Calculated properties

## Al (0 0 1) (P4_132), 8.7 Å thick
HSE06 results
remark: doubtful: it includes the strain energy of another functional's geometry
surface formation energy: 0.9 J/m^2
experiment: Al (Fm-3m): mean surface energy = 0.98 J/m² (crystal-vapor)

## Sc3HfCu2 (P4mm), (110) surface, 9.0 Å film
SevenNet-l3i5 (machine-learned potential) results
surface formation energy: 1.0 J/m^2

## CaIn3Bi2 (C2/c), (100) surface, 10.6 Å film
WC results
remark: doubtful: it includes the strain energy of another functional's geometry
surface formation energy: 0.6 J/m^2

## CaRuGa2 (R-3m), (11-20) surface, 4.2 Å film
r²SCAN results
surface formation energy: 1.1 J/m^2

## La-Pb compound LaPb (I4_1/amd), (0 0 1) facet, 11.0 Å thick
PET-OMat-S (machine-learned potential) results
surface formation energy: 0.5 J/m^2

## Mg-Hf-Ga compound Mg2HfGa5 (I4/mmm), (1 0 0) facet, 8.0 Å thick
PET-OMAD-S (machine-learned potential) results
surface formation energy: 0.9 J/m^2

## Sc-Zr-Ni compound ScZrNi2 (Fm-3m), (1 1 0) facet, 6.7 Å thick
r²SCAN results
surface formation energy: 1.5 J/m^2

## Ti-Rh-Pt compound Ti5Rh4Pt (P4/mmm), (1 1 0) facet, 6.1 Å thick
PBEsol results
surface formation energy: 2.2 J/m^2

## La-Rh-Pd-Ga compound LaRhPdGa2 (P4/nmm), (1 0 0) facet, 6.5 Å thick
PBEsol results
surface formation energy: 1.4 J/m^2

## Hf-Au-Al compound HfAuAl (P-62m), (10-10) facet, 17.5 Å thick
PBEsol results
surface formation energy: 2.1 J/m^2

## wolframite-type MgMoO4 (1 1 0), 3.6 Å thick
HSE06 results
surface formation energy: 0.5 J/m^2

## La-Pd-Zn compound La2PdZn (P2_1/m), (1 1 0) facet, 10.6 Å thick
r²SCAN+SOC results
remark: doubtful: it includes the strain energy of another functional's geometry
surface formation energy: 1.1 J/m^2

## Rh4NiIn5 (P4/mmm), (110) surface, 8.8 Å film
HSEsol results
remark: doubtful: it includes the strain energy of another functional's geometry
surface formation energy: 1.5 J/m^2

## HgZn4S3Se2 (1 0 0) (Imm2), 7.9 Å thick
PET-MAD-S 1.6+D3(BJ) (machine-learned potential) results
surface formation energy: 0.6 J/m^2

## Fe-Sn compound Fe8Sn (I4/mmm), (0 0 1) facet, 5.3 Å thick
PBEsol results
surface formation energy: 2.6 J/m^2

## V-Pd-Zn compound VPd2Zn (P4/mmm), (1 1 0) facet, 7.7 Å thick
SevenNet-l3i5 (machine-learned potential) results
surface formation energy: 1.3 J/m^2